Simulation summary

Ge(111), with one H on each top Ge atom, after adsorbing 0.8 O per nm², removal of one surface atom as GeO(g), 1.25 nm² cell | rev-vdW-DF2//r2SCAN+rVV10 (remark: not checked against measurements; an upper bound) | ΔE_rem (minimum over sites found, any ligands supplied by the surface) 3.31 eV